SnPb<sub>2</sub>GeSi<sub>8</sub> (space group Cm, no. 8) by DFT (PBEsol) → formation energy 0.2 eV/atom
CdCuF4 (space group I4/mcm) by SevenNet-0 (machine-learned potential) → formation energy -1.8 eV/atom
Zr<sub>2</sub>CN (space group R-3m, no. 166) by optB88-vdW (remark: doubtful: it includes the strain energy of another functional's geometry) → formation energy -1.6 eV/atom
Ni<sub>6</sub>Cd<sub>2</sub>HgPb<sub>3</sub> (space group P-6m2, no. 187) by DFT (PBEsol) (remark: doubtful: it includes the strain energy of another functional's geometry) → formation energy 0.0 eV/atom
Cd3ZnTe4 (space group P-43m) by DFT (PBEsol) → formation energy -0.3 eV/atom
Li<sub>4</sub>AlTaO<sub>6</sub> (space group Amm2, no. 38) by DFT-LDA (remark: doubtful: it includes the strain energy of another functional's geometry) → formation energy -2.7 eV/atom
Cs<sub>2</sub>Pd<sub>2</sub>PtS<sub>4</sub> (space group Fmmm, no. 69) by PET-MAD-S 1.6 (machine-learned potential) → formation energy -0.9 eV/atom
ZrTi3 (space group P63/mmc) by rev-vdW-DF2 (remark: doubtful: it includes the strain energy of another functional's geometry) → formation energy 0.0 eV/atom
Sn<sub>3</sub>S<sub>4</sub>Te<sub>2</sub> (space group P3m1, no. 156) by DFT (PBE) (remark: doubtful: it includes the strain energy of another functional's geometry) → formation energy -0.2 eV/atom
β-indium(II) selenide (space group P6<sub>3</sub>/mmc, no. 194), 2D sheet, 1L by r²SCAN+D3(BJ) → formation energy -0.6 eV/atom
KLiTaNbO6 (space group F-43m) by DFT-LDA → formation energy -2.9 eV/atom
AgCu<sub>2</sub>Sn (space group Pmn2<sub>1</sub>, no. 31) by r2SCAN meta-GGA (remark: doubtful: it includes the strain energy of another functional's geometry) → formation energy 0.1 eV/atom
CsRbAg<sub>4</sub>I<sub>6</sub> (space group Amm2, no. 38) by DFT (PBEsol) → formation energy -0.8 eV/atom
PTaC<sub>2</sub> (space group R3m, no. 160) by PET-OMAD-S (machine-learned potential) → formation energy 0.3 eV/atom
TaNbBi<sub>2</sub> (space group Pc, no. 7) by DFT (PBEsol) → formation energy 0.5 eV/atom
Pb<sub>4</sub>SnS<sub>5</sub> (space group C2/m, no. 12) by DFT (PBEsol) → formation energy -0.5 eV/atom